Computed values

r2SCAN run on Ta₅Cr (#164) finished: density of states N(E) averaged over approximately EF ± 0.2 eV = 1.107 states/eV per atom
HSE06+D3 run on InGa₇Se₅S₃ (#156), (0001) biaxial strain, ε∥ = -4.5%, ε⊥ = 0 finished: computed direct band gap = 2.933 eV, E(ε) − E(0) = 44.53 meV per atom, average in-plane normal stress (+ tensile, − compressive) = -8.188 GPa
BEEF-vdW run on Ga3AlSbAs3 (P3m1) finished: compression modulus = 55 GPa
HSE06+D3(BJ) run on C₁₀H₁₈Br₂N₄O₂Sn (#2) (remark: doubtful: it includes the strain energy of another functional's geometry) finished: formation energy per atom = -0.31 eV per atom
PBEsol run on LaY3Zn3Ga (R-3m), R-3m order with 50% unlike pairs finished: formation energy per atom = -0.40 eV per atom
r2SCAN run on In5GaAs3Sb3 (Pmm2), +1.5% biaxial strain in the (100) plane finished: length of lattice vector a = 4.383 Å, b-axis length = 4.504 Å, unit-cell parameter c = 19.09 Å, density = 5.438 g/cc, nearest-neighbor distance averaged over all atoms = 2.700 Å, minimum first-shell coordination distance d_min of As = 2.568 Å
optB88-vdW run on PoBiBr (#156), uniaxial [11-20] strain of +3% finished: atomic volume = 37.0 Å³/atom
LDA (VWN) run on simple cubic Sb finished: density of states N(E) averaged over approximately EF ± 0.2 eV = 0.516 states/eV per atom, Fermi-surface average of vF = 15.67 10⁵ m/s
MS-PBEl run on CrMnO₂F₂ (#65) finished: magnetic moment = 1.17 μB/atom
PBEsol run on KPbF3 (Pm-3m) finished: reciprocal of the direction-averaged inverse hole effective mass = 0.318 m0, G_VRH = 14.79 GPa, Hill Young's modulus EH = 39.96 GPa, single-crystal elastic constant C11 = 99.81 GPa, single-crystal elastic constant C12 = 17.03 GPa
WC run on La₂RhIn₈ (#123) finished: density of states N(E) averaged over approximately EF ± 0.4 eV = 0.439 states/eV per atom
WC run on HfWN₂ (#174) finished: computed E_gap = 0.00 eV
r2SCAN run on HfRhIn₅ (#123), under 0.5 GPa pressure finished: relative volume change = -0.523 %
PET-OMAD-S (machine-learned potential) run on HfZr₃Sb₂P₂ (#156), ε_biax = -0.5% in the (10-10) plane finished: atomic volume = 20.4 Å³/atom
PET-OMAD-S (machine-learned potential) run on HgZn3S3Se (P3m1) finished: lowest zone-centre optic mode frequency (negative when imaginary) = 15.84 cm-1
PBEsol run on Sr3SiO (Pnma) (remark: doubtful: the gap is so narrow that the bands may be inverted) finished: reciprocal of the direction-averaged inverse hole effective mass = 0.143 m0
MACE-MPA-0 (machine-learned potential) run on SrPbO2 (P-3m1) finished: lowest zone-centre optic mode frequency (negative when imaginary) = 37.79 cm-1
PBEsol run on Ir₂HgGa (#225) finished: n at 193 nm = 2.233, extinction coefficient k at 193 nm = 2.484
r2SCAN run on TiMnCoSn (#216) finished: length of lattice vector a = 6.023 Å, density = 8.525 g/cc, nearest-neighbor distance averaged over all atoms = 2.608 Å
r2SCAN run on Ti5WZn2 (I4/mmm) finished: density of states N(E) averaged over approximately EF ± 0.2 eV = 1.274 states/eV per atom
MACE-MPA-0 (machine-learned potential) run on TaMoCo₅Rh (#123) (remark: without LO-TO splitting) finished: ω_max(Γ) = 244 cm-1
PET-MAD-S 1.6 (machine-learned potential) run on MgZn₅S₆ (#21) (remark: without LO-TO splitting) finished: ω_max(Γ) = 378 cm-1
PBEsol run on WPt₇ (#139) finished: formation energy per atom = -0.16 eV per atom
PET-OMAD-S (machine-learned potential) run on GeSiC (#46), under 6 GPa pressure finished: atomic volume = 12.8 Å³/atom